Computed values

Formula	System	Method	Remark	Result
cubic Y2O3	Ca(Y)–Ca(Y) complex, -1 charge state, spin-1/2, at Y sites with 6 and 6 O neighbors at average distances of 2.28 and 2.28 Å respectively, near-C1 symmetry	PBEsol on HSE06 geometries	this charge is never the stable one	sum of Ca atomic spin populations 0.00 electrons; sum of O atomic spin populations 1.02 electrons; sum of Y atomic spin populations -0.02 electrons
α-GaN	Fe(Ga)–Ca(Ga) complex, spin-5/2 center with charge +1, near-Cs symmetry	r²SCAN on HSE06 geometries	the ground state is unsure	sum of Ca atomic spin populations 0.04 electrons; sum of Fe atomic spin populations 3.40 electrons; sum of Ga atomic spin populations 0.10 electrons; sum of N atomic spin populations 1.46 electrons